First-principles data

crystal & symmetry & case & method & remark & surface formation energy [J m⁻²] \\
\hline
tetragonal In$_4$AlAs$_5$(100) slab & I$\bar{4}$ & 14.2 Å slab & r²SCAN+rVV10 & - & 1.03 \\
hexagonal YPt$_2$Al(10$\bar{1}$0) slab & P6$_3$/mmc & 11.2 Å slab & GGA-PBEsol & - & 2.01 \\
InGaZnO4 & R3m & (11-20) surface, 8.3 Å film & SevenNet-l3i5 (machine-learned potential) & - & 0.96 \\
orthorhombic Ag$_2$SnS$_2$Se(100) slab & Cmc2$_1$ & 12.2 Å slab & LDA & doubtful: it includes the strain energy of another functional's geometry & 0.30 \\
trigonal Ga$_4$NP$_3$(11$\bar{2}$0) slab & P3m1 & 7.4 Å slab & GGA-PBEsol & - & 0.51 \\
Sr5Ca & P4/mmm & (110) surface, 13.1 Å film & vdW-DF2 & doubtful: it includes the strain energy of another functional's geometry & 0.32 \\
B11 TiAu & P4/nmm & (100) surface, 9.9 Å film & LDA & doubtful: it includes the strain energy of another functional's geometry & 2.20 \\
tetragonal BaMgGa$_3$(100) slab & I$\bar{4}$m2 & 6.8 Å slab & PET-OMAD-S (machine-learned potential) & - & 0.72 \\
TiTaCu & P4/nmm & (100) surface, 8.0 Å film & GGA-PBEsol & - & 2.42 \\
monoclinic PbCd$_2$ZnSe$_4$(010) slab & Cm & 10.6 Å slab & LDA & doubtful: it includes the strain energy of another functional's geometry & 0.28 \\
YIrGa & Pnma & (001) surface, 15.4 Å film & HSE03 & doubtful: it includes the strain energy of another functional's geometry & 1.55 \\
tetragonal MgSnN$_2$(110) slab & I$\bar{4}$2d & 3.4 Å slab & HSE & - & 1.54 \\
monoclinic Mg$_3$PdZn(001) slab & C2/m & 11.3 Å slab & r²SCAN & - & 1.13 \\
cubic Pd$_4$Al(001) slab & P2$_1$3 & 6.6 Å slab & HSE & doubtful: it includes the strain energy of another functional's geometry & 1.52 \\
orthorhombic W$_3$Ag(010) slab & Immm & 4.4 Å slab & EAM (force field) & - & 1.69 \\
tetragonal Mg$_5$PdAg$_4$(110) slab & P4/mmm & 9.2 Å slab & rev-vdW-DF2 & doubtful: it includes the strain energy of another functional's geometry & 1.04 \\
HfZr4Zn5 & P4/mmm & (110) surface, 4.6 Å film & HSE & doubtful: it includes the strain energy of another functional's geometry & 1.89 \\
hexagonal NbCuSe$_2$(11$\bar{2}$0) slab & P6$_3$mc & 5.3 Å slab & r²SCAN & - & 0.78 \\
tetragonal CaMgSi$_2$P$_4$(100) slab & I$\bar{4}$ & 15.8 Å slab & PET-OMat-S (machine-learned potential) & - & 0.75 \\
monoclinic Mg$_2$Zn$_3$Al$_2$(110) slab & C2/m & 11.1 Å slab & HSE & doubtful: it includes the strain energy of another functional's geometry & 0.86 \\
monoclinic CsRb$_2$LaF$_6$(010) slab & C2/m & 7.0 Å slab & GGA-PBEsol & - & 0.16 \\
TiVCoAl & F-43m & (110) surface, 10.5 Å film & r²SCAN & - & 2.39 \\
rhombohedral MgHf$_2$Pt$_4$Zn(10$\bar{1}$0) slab & R$\bar{3}$m & 3.9 Å slab & r²SCAN & - & 1.66 \\
orthorhombic IrSbS(100) slab & Pca2$_1$ & 6.0 Å slab & GGA-PBEsol & - & 1.24 \\
SrV3O8 & C2/m & (100) surface, 4.3 Å film & r²SCAN+rVV10 & doubtful: it includes the strain energy of another functional's geometry & 1.68 \\
SrGa2Si2 & P-3m1 & (11-20) surface, 4.2 Å film & PET-OMat-S (machine-learned potential) & - & 0.61 \\
tetragonal Mg$_4$PdAl(100) slab & I422 & 16.8 Å slab & LDA & doubtful: it includes the strain energy of another functional's geometry & 1.02 \\
tetragonal NbNi$_2$Al$_5$(100) slab & I4/mmm & 5.9 Å slab & HISS & doubtful: it includes the strain energy of another functional's geometry & 2.00 \\
trigonal BaCo$_2$F$_6$(11$\bar{2}$0) slab & P$\bar{3}$1m & 10.6 Å slab & r²SCAN & - & 0.52 \\
MoPt2Cu & P4/mmm & (110) surface, 5.8 Å film & GGA-PBEsol & - & 2.65 \\
tetragonal Ta$_5$Mo$_4$Co(110) slab & P4/mmm & 9.0 Å slab & r²SCAN & - & 2.76 \\
hexagonal SrPdSb(11$\bar{2}$0) slab & P6$_3$/mmc & 11.2 Å slab & BEEF-vdW & doubtful: it includes the strain energy of another functional's geometry & 0.82 \\